{"formula": "normal spinel MgAl₂O₄", "case": "uniaxial strain ε = +1.5% along [111]", "xc": "PBEsol", "median of the energy distribution of optical transitions [eV]": 12.38, "total energy per atom referenced to zero strain [meV atom⁻¹]": 2.162, "uniaxial stress (+ tensile, − compressive) [GPa]": 5.133}
{"formula": "VNi5", "sg": "Cmmm", "case": "+3% uniaxial strain along [001], other dimensions held", "xc": "r2SCAN", "nearest-neighbor distance averaged over all atoms [Å]": 2.449, "shortest Ni–X distance (X in the first shell) [Å]": 2.435, "maximum distance from Ni to its first-shell neighbors [Å]": 2.541}
{"formula": "inverse perovskite Sr₃GeO", "sg": "Pnma", "case": "+0.75% biaxial strain parallel to (001)", "xc": "sX-LDA", "calculated band gap [eV]": 0.45}
{"formula": "Au₃AsSeS₂", "sg": "Cm", "xc": "rev-vdW-DF2", "remark": "doubtful", "DOS within ~0.2 eV of EF [states/eV per atom]": 0.041}